| crystal | space group | functional | theoretical minimum direct band gap [eV] |
|---|---|---|---|
| SrLaMnTiO6 | #7 | hybrid DFT (HSE06) | 2.61 |